Calculations on a Ga atom (with a share of the trapped electrons; neighbours O at 1.87, 1.88 and 1.89 Å; nearest metal In at 2.70 Å; 1.62 Å from the defect) at an O vacancy (charge 0; the missing O was bonded to 2 In and 1 Ga; nearest metals Ga at 1.6 Å, In at 1.8 Å, In at 2.4 Å, Ga at 3.4 Å and In at 3.6 Å) in underdense amorphous InGaZnO$_4$ of density 4.75 g/cm³ with HSE06 ΔSCF on r2SCAN geometries (remark: not checked against measurements; a learned potential made the glass) yield a Ga 2p XPS binding energy shift vs. the mean over Ga atoms in the defect-free film of -0.22 eV. Calculations on a Ga atom (neighbours O at 1.92, 1.97, 1.97, 1.99 and 2.05 Å; H at 1.72 Å; nearest metal Ga at 2.69 Å; 1.72 Å from the defect) at interstitial H (charge -1; as H on metal; nearest metals Ga at 1.7 Å, Ga at 1.8 Å, Ga at 2.6 Å, Ga at 3.2 Å and Ga at 3.4 Å) in amorphous Ga$_2$O$_3$ with LAK ΔSCF on r2SCAN geometries (remark: not checked against measurements; a learned potential made the glass; usually not the lowest form at this charge; without the cell's charged background, about 0.2 eV higher per unit of positive charge) yield a Ga 2p XPS binding energy shift vs. the mean over Ga atoms in the defect-free film of -0.86 eV.